Computed values

Calculations on PbI2 monolayer on an In(001) electrode with r2SCAN+rVV10 yield a work of adhesion W_adh for rigid separation of 0.238 J m-2, a height of the monolayer above the substrate surface of 3.56 angstrom, a work function Φ of the contact of 4.00 eV and a change in vacuum level upon adsorption of the 2D material of -0.0880 eV. With r2SCAN+rVV10, we obtain for monolayer HfS2 on VSe2 a work of adhesion W_adh for rigid separation of 0.258 J m-2, a height of the monolayer above the substrate surface of 3.38 angstrom, a work function Φ of the contact of 5.23 eV and a change in vacuum level upon adsorption of the 2D material of 0.0570 eV. With r2SCAN+rVV10, we obtain for monolayer PdSe2 on VN(100) a work of adhesion W_adh for rigid separation of 1.00 J m-2, a height of the monolayer above the substrate surface of 2.50 angstrom, a work function Φ of the contact of 3.78 eV and a change in vacuum level upon adsorption of the 2D material of 0.580 eV. With r2SCAN+rVV10, we obtain for monolayer α-In2Se3 (tetrahedral In down) on In(001) a work of adhesion W_adh for rigid separation of 0.303 J m-2, a height of the monolayer above the substrate surface of 3.34 angstrom, a work function Φ of the contact of 4.00 eV and a change in vacuum level upon adsorption of the 2D material of 1.47 eV. With r2SCAN+rVV10, we obtain for monolayer PdSe2 on Sb(01-12) a work of adhesion W_adh for rigid separation of 0.358 J m-2, a height of the monolayer above the substrate surface of 3.16 angstrom, a work function Φ of the contact of 4.25 eV and a change in vacuum level upon adsorption of the 2D material of 0.275 eV. With r2SCAN+rVV10, we obtain for monolayer MoSSe (S side down) on Ga(010) a work of adhesion W_adh for rigid separation of 0.478 J m-2, a height of the monolayer above the substrate surface of 2.67 angstrom, a work function Φ of the contact of 4.82 eV and a change in vacuum level upon adsorption of the 2D material of -0.686 eV. Calculations on WSSe monolayer (S side down) on a Mo(100) electrode with r2SCAN+rVV10 yield a work of adhesion W_adh for rigid separation of 1.84 J m-2, a height of the monolayer above the substrate surface of 2.20 angstrom, a work function Φ of the contact of 3.91 eV and a change in vacuum level upon adsorption of the 2D material of -0.0883 eV. Calculations on SnS monolayer on a PtTe2 electrode with r2SCAN+rVV10 yield a work of adhesion W_adh for rigid separation of 0.356 J m-2, a height of the monolayer above the substrate surface of 3.24 angstrom, a work function Φ of the contact of 4.40 eV and a change in vacuum level upon adsorption of the 2D material of -0.186 eV. Calculations on monolayer ZrS3 on TiN(100) with r2SCAN+rVV10 (remark: the sheet didn't stay whole) yield a work of adhesion W_adh for rigid separation of 2.60 J m-2, a height of the monolayer above the substrate surface of 2.59 angstrom, a work function Φ of the contact of 2.83 eV and a change in vacuum level upon adsorption of the 2D material of 2.34 eV. With r2SCAN+rVV10, we obtain for InSe monolayer on a Ti3C2Cl2 electrode a work of adhesion W_adh for rigid separation of 0.217 J m-2, a height of the monolayer above the substrate surface of 3.42 angstrom, a work function Φ of the contact of 4.55 eV and a change in vacuum level upon adsorption of the 2D material of 0.0682 eV. With r2SCAN+rVV10, we obtain for ZrSe3 monolayer on an IrO2(110) electrode (remark: the sheet didn't stay whole) a work of adhesion W_adh for rigid separation of 0.968 J m-2, a height of the monolayer above the substrate surface of 2.00 angstrom, a work function Φ of the contact of 6.03 eV and a change in vacuum level upon adsorption of the 2D material of -1.11 eV. Calculations on WSi2N4 monolayer on a Fe(110) electrode with r2SCAN+rVV10 yield a work of adhesion W_adh for rigid separation of 0.443 J m-2, a height of the monolayer above the substrate surface of 3.18 angstrom, a work function Φ of the contact of 4.80 eV and a change in vacuum level upon adsorption of the 2D material of -1.01 eV.